[r²SCAN+rVV10] substitutional Al on the Hf site with a paired O vacancy at the 180° domain boundary on the (110) plane in polar Pca2₁ Hf0.5Zr0.5O2, reversal of the tetragonal pattern without a polar-layer shift, cations ordered on alternate planes normal to c, one defect of charge +1 per 74 Å² of wall, at (0, 0, 0) and (0.25, -0.25, 0.25) of the nonpolar prototype cell, O site in 3-fold coordination: smallest Al bond length, most stable domain-wall configuration = 1.83 angstrom, net Bader charge of Al at its preferred position at the wall = 2.59 e, minimum Al bond length in the lower-energy domain = 1.82 angstrom, Bader charge on Al in the energetically favored domain = 2.59 e